Simulation summary

O-site N near the a-Al$_2$O$_3$/a-InGa$_3$Zn$_2$O$_8$ interface, 2.5 Å into the amorphous InGa3Zn2O8 from interface 1 by TASK (remark: one site in one model; a metastable level in HSE06; the glass itself may hold the carrier; the same calculation in HSE06 missed its lab check) => transition level above valence band of amorphous InGa3Zn2O8 (0/-1) 0.82 eV
Ga-site Mg near the a-HfO$_2$/a-InGa$_3$Zn$_2$O$_8$ interface, 0.5 Å into the amorphous InGa3Zn2O8 from interface 2, at a site bonded to 4 O by TASK (remark: one site in one model; a metastable level in HSE06; the same calculation in HSE06 missed its lab check) => transition level above valence band of amorphous InGa3Zn2O8 (0/-1) 0.10 eV